Simulation summary

amorphous InGaZnO4 of low density (5.24 g/cm³), In atom (bonded to 5 O; 3.74 Å from the defect) at an O vacancy (charge 0; the missing O was bonded to 2 Ga and 1 Zn; nearest metals Ga at 1.6 Å, Ga at 1.7 Å, Zn at 2.6 Å, Ga at 3.3 Å and Zn at 3.5 Å) by LAK on r2SCAN geometries (remark: such values missed their lab check, which had only other elements; a learned potential made the glass) -> ¹¹⁵In NMR quadrupolar coupling parameter C_Q -335 MHz